With Boltzmann equation in r2SCAN, we obtain for Cu2Ga2TeS3 (C2) a ratio of coherence conductivity κc to total lattice thermal conductivity κL at 300 K (BTE with the r2SCAN functional) of 1.47 %, a κL,max/κL,min at 300 K (r2SCAN, BTE) of 1.24, a lattice thermal conductivity along the least conductive direction at 300 K (BTE, r2SCAN) of 6.93 W m-1 K-1, a mean phonon Γ/ω at 300 K (r2SCAN BTE) of 2.68 % and an average lattice thermal conductivity at 300 K (r2SCAN) of 7.91 W m-1 K-1.
Calculations on LiBO₂ (I4̄2d) with Boltzmann equation in r2SCAN yield a ratio of coherence conductivity κc to total lattice thermal conductivity κL at 300 K (BTE with the r2SCAN functional) of 1.34 %, a κL,max/κL,min at 300 K (r2SCAN, BTE) of 1.09, a lattice thermal conductivity along the least conductive direction at 300 K (BTE, r2SCAN) of 34.58 W m-1 K-1, a mean phonon Γ/ω at 300 K (r2SCAN BTE) of 0.78 % and a Tr(κL)/3 at 300 K from DFT (r2SCAN) and the Boltzmann transport equation of 35.63 W m-1 K-1.